{"compound": "AlN(0001) surface terminated by NH₂ on three quarters of the top Al and by NH₃ on the remaining quarter", "system": "bis(tert-butylimido)bis(dimethylamido)molybdenum adsorbed, 1.00 nm² cell", "method": "r2SCAN+rVV10", "remark": "crowded by its periodic images; the polar slab has an unscreened field", "change in the surface-normal dipole moment per cell on adsorption, positive if its positive end is on the vacuum side [e Å]": 0.08, "zero-point vibrational energy correction to E_ads [eV]": 0.02, "harmonic ΔS of adsorption at 250 °C and 1 bar [J/(mol K)]": -210}